Simulation summary

With r²SCAN, we obtain for TaCo5 (space group Cmmm) a zz component of the Ta electric-field-gradient tensor in its principal axis system of -2.32 ×10²¹ V/m², a quadrupole asymmetry parameter for tantalum of 0.47, a Ta quadrupolar coupling constant CQ (absolute value) of 178 MHz and a highest Ta NQR frequency of 37.2 MHz.
Calculations on Ta4FeAl (space group P4/mcc) with r²SCAN yield a zz component of the Ta electric-field-gradient tensor in its principal axis system of 11.3 ×10²¹ V/m², a quadrupole asymmetry parameter for tantalum of 0.21, a Ta quadrupolar coupling constant CQ (absolute value) of 870 MHz, a highest Ta NQR frequency of 186 MHz, a zz component of the Fe electric-field-gradient tensor in its principal axis system of 1.56 ×10²¹ V/m² and a quadrupole asymmetry parameter for iron of 0.00.
Calculations on Gd2AgSi3 (space group Imm2) with r²SCAN yield a zz component of the Ag electric-field-gradient tensor in its principal axis system of 8.04 ×10²¹ V/m² and a quadrupole asymmetry parameter for silver of 0.31.
With r²SCAN, we obtain for Ni2RhPtGe2 (space group P4mm) a zz component of the Ni electric-field-gradient tensor in its principal axis system of 1.86 ×10²¹ V/m², a quadrupole asymmetry parameter for nickel of 0.40, a Ni quadrupolar coupling constant CQ (absolute value) of 7.27 MHz, a highest Ni NQR frequency of 3.73 MHz, a zz component of the Rh electric-field-gradient tensor in its principal axis system of -3.82 ×10²¹ V/m² and a quadrupole asymmetry parameter for rhodium of 0.00.
With r²SCAN, we obtain for Ca16Mg12Al (space group Cm) a zz component of the Al electric-field-gradient tensor in its principal axis system of 0.95 ×10²¹ V/m², a quadrupole asymmetry parameter for aluminum of 0.96, an Al quadrupolar coupling constant CQ (absolute value) of 3.37 MHz and a highest Al NQR frequency of 0.896 MHz.
Calculations on SrYbSi4N7 (space group P63mc) with r²SCAN yield a zz component of the Sr electric-field-gradient tensor in its principal axis system of -0.125 ×10²¹ V/m², a quadrupole asymmetry parameter for strontium of 0.21, a Sr quadrupolar coupling constant CQ (absolute value) of 0.924 MHz and a highest Sr NQR frequency of 0.153 MHz.
With r²SCAN, we obtain for Hf2Ti4Sn3N3 (space group C2/c) a zz component of the Hf electric-field-gradient tensor in its principal axis system of 5.86 ×10²¹ V/m², a quadrupole asymmetry parameter for hafnium of 0.01, a Hf quadrupolar coupling constant CQ (absolute value) of 477 MHz and a highest Hf NQR frequency of 102 MHz.
Calculations on YFeF6 (space group C2/m) with r2SCAN+U+rVV10 yield a zz component of the Y electric-field-gradient tensor in its principal axis system of 12.5 ×10²¹ V/m², a quadrupole asymmetry parameter for yttrium of 0.45, a zz component of the Fe electric-field-gradient tensor in its principal axis system of 3.62 ×10²¹ V/m² and a quadrupole asymmetry parameter for iron of 0.15.
With r²SCAN, we obtain for LuCu4Al (space group Cmmm) a zz component of the Lu electric-field-gradient tensor in its principal axis system of 12.3 ×10²¹ V/m², a quadrupole asymmetry parameter for lutetium of 0.18, a Lu quadrupolar coupling constant CQ (absolute value) of 1035 MHz, a highest Lu NQR frequency of 221 MHz, a zz component of the Al electric-field-gradient tensor in its principal axis system of 1.23 ×10²¹ V/m² and a quadrupole asymmetry parameter for aluminum of 0.35.
With r²SCAN, we obtain for RbAcPtO3 (space group C2/m) a zz component of the Rb electric-field-gradient tensor in its principal axis system of -3.57 ×10²¹ V/m², a quadrupole asymmetry parameter for rubidium of 0.30, a Rb quadrupolar coupling constant CQ (absolute value) of 11.5 MHz, a highest Rb NQR frequency of 5.85 MHz, a zz component of the Ac electric-field-gradient tensor in its principal axis system of -11.4 ×10²¹ V/m² and a quadrupole asymmetry parameter for actinium of 0.89.
With r²SCAN, we obtain for Ag2Ga2Sn (space group P4/mbm) a zz component of the Ag electric-field-gradient tensor in its principal axis system of -1.02 ×10²¹ V/m², a quadrupole asymmetry parameter for silver of 0.65, a zz component of the Ga electric-field-gradient tensor in its principal axis system of 5.23 ×10²¹ V/m², a quadrupole asymmetry parameter for gallium of 0.92, a Ga quadrupolar coupling constant CQ (absolute value) of 21.6 MHz and a highest Ga NQR frequency of 12.2 MHz.
Calculations on Nb2RhTe4 (space group C2/m) with r²SCAN yield a zz component of the Rh electric-field-gradient tensor in its principal axis system of 5.48 ×10²¹ V/m², a quadrupole asymmetry parameter for rhodium of 0.56, a zz component of the Nb electric-field-gradient tensor in its principal axis system of -4.17 ×10²¹ V/m², a quadrupole asymmetry parameter for niobium of 0.03, a Nb quadrupolar coupling constant CQ (absolute value) of 32.3 MHz and a highest Nb NQR frequency of 5.38 MHz.
With r²SCAN, we obtain for Hf2PbC MAX phase a zz component of the Hf electric-field-gradient tensor in its principal axis system of 10.8 ×10²¹ V/m², a quadrupole asymmetry parameter for hafnium of 0.00, a Hf quadrupolar coupling constant CQ (absolute value) of 879 MHz, a highest Hf NQR frequency of 188 MHz, a zz component of the Pb electric-field-gradient tensor in its principal axis system of -60.7 ×10²¹ V/m² and a quadrupole asymmetry parameter for lead of 0.00.
Calculations on BaBi4O6Cl2 (space group I4/mmm) with r2SCAN+rVV10 yield a zz component of the Ba electric-field-gradient tensor in its principal axis system of -29.1 ×10²¹ V/m², a quadrupole asymmetry parameter for barium of 0.00, a Ba quadrupolar coupling constant CQ (absolute value) of 166 MHz, a highest Ba NQR frequency of 83.0 MHz, a zz component of the Cl electric-field-gradient tensor in its principal axis system of -4.16 ×10²¹ V/m² and a quadrupole asymmetry parameter for chlorine of 0.00.
With r²SCAN, we obtain for NiZn2Al6 (space group P-62m) a zz component of the Ni electric-field-gradient tensor in its principal axis system of 2.10 ×10²¹ V/m², a quadrupole asymmetry parameter for nickel of 0.00, a Ni quadrupolar coupling constant CQ (absolute value) of 8.22 MHz, a highest Ni NQR frequency of 4.11 MHz, a zz component of the Zn electric-field-gradient tensor in its principal axis system of 4.77 ×10²¹ V/m² and a quadrupole asymmetry parameter for zinc of 0.00.
Calculations on WMn3Pd12 (space group P4/mmm) with r²SCAN yield a zz component of the W electric-field-gradient tensor in its principal axis system of -0.80 ×10²¹ V/m² and a quadrupole asymmetry parameter for tungsten of 0.00.